## dimer-reconstructed Si(100)-(2×1) surface with each dimer atom capped by one H, etch step (*Si)2(*SiH)SiH + HF(g) + H2O(g) → (*Si)(*SiH)SiHF + *SiH + H2O(g) (HF breaking the Si-Si back bond, with H2O as the proton's relay), 1.18 nm² cell
HSE06-D3(BJ)//r2SCAN+rVV10 results
remark: r2SCAN+rVV10 missed its lab check on barriers
activation barrier (from the adsorbed state): 1.53 eV
transition-state energy (relative to the separated reactants): 0.85 eV
reverse barrier (from the adsorbed products): 1.49 eV

## α-cristobalite SiO2(101) surface with a single-silanol density of 4.9 nm⁻², reaction OH* + BuSH → SBu* + H2O (BuSH = butanethiol), 1.63 nm² cell
r2SCAN+rVV10 results
remark: this method missed its lab check on barriers
activation barrier (from the adsorbed state): 1.55 eV
transition-state energy (relative to the separated reactants): 0.84 eV